First-principles data

r²SCAN+rVV10 predicts that Sc2W3O12 [Pbcn] has a shear modulus μ of 23 GPa and a Young's modulus of 55 GPa.